compound & symmetry & method & result \\
\hline
C$_2$H$_{16}$B$_9$N & P2$_1$, no. 4 & r2SCAN+rVV10 & shortest C–H bond length 1.09 Å; shortest C–N bond length 1.15 Å; shortest H–B bond length 1.19 Å \\
WNi$_2$Ru & P4/mmm, no. 123 & r2SCAN & shortest Ni–Ni distance 2.57 Å; shortest W–Ru bond length 2.57 Å \\
K3H2I & P-3m1 & r2SCAN+rVV10 & shortest K–H bond length 2.93 Å; shortest K–I bond length 3.40 Å \\
C13H10IN3O7 & P-1 & r2SCAN+rVV10 & shortest C–I bond length 2.10 Å \\
C$_{12}$H$_{11}$BrO$_4$ & P-1, no. 2 & r2SCAN+rVV10 & shortest C–H bond length 1.08 Å; shortest C–O bond length 1.22 Å; shortest C–C distance 1.36 Å; shortest C–Br bond length 2.02 Å \\
rhabdophane-type yttrium phosphate & - & r2SCAN & shortest P–O bond length 1.53 Å; shortest Y–O bond length 2.30 Å \\
Fe$_2$Ni & P-3m1, no. 164 & r2SCAN & shortest Fe–Fe distance 2.46 Å; shortest Ni–Ni distance 2.46 Å \\
AgTe3 & I4/mmm & r2SCAN+rVV10 & shortest Ag–Te bond length 2.93 Å; shortest Te–Te distance 3.02 Å \\
Hg$_2$GePo$_4$ & I-4, no. 82 & r2SCAN+rVV10 & shortest Ge–Po bond length 2.71 Å; shortest Hg–Po bond length 2.92 Å \\
K2HgZn3F12 & C2/m & r2SCAN & shortest Zn–F bond length 1.91 Å; shortest Hg–F bond length 2.06 Å; shortest K–F bond length 2.86 Å \\
Cs$_2$TaBr$_4$F$_2$ & C2/m, no. 12 & r2SCAN+rVV10 & shortest Ta–F bond length 1.91 Å; shortest Ta–Br bond length 2.60 Å; shortest Cs–F bond length 3.25 Å \\
LaRh$_2$Zn$_3$ & P6/mmm, no. 191 & r2SCAN & shortest Rh–Zn bond length 2.59 Å; shortest La–Rh bond length 3.13 Å \\
Ba$_2$HgAsP & Cmc2$_1$, no. 36 & r2SCAN+rVV10 & shortest Hg–P bond length 2.66 Å; shortest Hg–As bond length 2.89 Å; shortest Ba–P bond length 3.13 Å \\
Ca$_2$RhPd$_3$As$_4$ & P-4m2, no. 115 & r2SCAN & shortest Pd–As bond length 2.43 Å; shortest Rh–As bond length 2.52 Å; shortest Ca–Pd bond length 3.26 Å \\
AgCuCl$_4$ & C2/c, no. 15 & r2SCAN+rVV10 & shortest Cu–Cl bond length 2.25 Å; shortest Ag–Cl bond length 2.43 Å \\
RhSnF$_6$ & P-1, no. 2 & r2SCAN & shortest Sn–F bond length 1.94 Å; shortest Rh–F bond length 2.05 Å \\
Zr3Fe2 & P4/mmm & r2SCAN & shortest Zr–Fe bond length 2.75 Å; shortest Zr–Zr distance 3.12 Å \\
FePa$_6$Cl$_{15}$ & I4/mmm, no. 139 & r2SCAN+U+rVV10 & shortest Fe–Pa bond length 2.49 Å; shortest Pa–Cl bond length 2.72 Å \\
Cu$_4$OF$_6$ & P1, no. 1 & r2SCAN & shortest Cu–F bond length 1.89 Å; shortest Cu–O bond length 1.91 Å \\
CrPdPt4 & Pmmm & r2SCAN & shortest Pt–Pt distance 2.67 Å; shortest Cr–Pt bond length 2.74 Å; shortest Pd–Pd distance 2.75 Å \\
ScAgZn$_2$ & Fm-3m, no. 225 & r2SCAN & shortest Ag–Zn bond length 2.77 Å; shortest Sc–Zn bond length 2.77 Å \\
CrGePO & P4/nmm, no. 129 & r2SCAN & shortest Cr–O bond length 2.07 Å; shortest Ge–P bond length 2.41 Å \\
KNp(AsO$_4$)$_2$ & C2/m, no. 12 & r2SCAN+U & shortest As–O bond length 1.62 Å; shortest Np–O bond length 2.06 Å; shortest K–O bond length 2.81 Å \\
Y$_2$CoIrAl$_4$ & Amm2, no. 38 & r2SCAN & shortest Co–Al bond length 2.44 Å; shortest Ir–Al bond length 2.55 Å; shortest Y–Co bond length 2.79 Å; shortest Y–Ir bond length 2.85 Å \\
Ba2Ag5Al3 & Ibam & r2SCAN & shortest Ag–Al bond length 2.66 Å; shortest Ba–Ag bond length 3.30 Å \\
Sr2Pt2In3Sn & Cm & r2SCAN & shortest Pt–Sn bond length 2.76 Å; shortest Pt–In bond length 2.78 Å; shortest Sr–Pt bond length 3.15 Å \\
K$_4$TiO$_4$ & P-1, no. 2 & r2SCAN & shortest Ti–O bond length 1.83 Å; shortest K–O bond length 2.60 Å \\
Ba$_4$Ta$_3$VO$_{12}$ & Im-3m, no. 229 & r2SCAN+U & shortest Ta–O bond length 1.97 Å; shortest V–O bond length 2.12 Å; shortest Ba–O bond length 2.89 Å \\
Ba$_2$Mg$_4$Zn$_3$Ga & P-4m2, no. 115 & r2SCAN & shortest Mg–Zn bond length 2.78 Å; shortest Mg–Ga bond length 2.80 Å; shortest Ba–Zn bond length 3.57 Å \\
Cs$_3$VO$_2$(SO$_4$)$_2$ & P2/c, no. 13 & r2SCAN & shortest S–O bond length 1.45 Å; shortest V–O bond length 1.61 Å; shortest Cs–O bond length 3.06 Å \\
NbNi4Al5 & P4/mmm & r2SCAN & shortest Ni–Al bond length 2.47 Å; shortest Nb–Nb distance 2.86 Å \\
ScHf$_3$Fe$_8$ & R3m, no. 160 & r2SCAN & shortest Fe–Fe distance 2.48 Å; shortest Hf–Fe bond length 2.90 Å; shortest Sc–Fe bond length 2.91 Å \\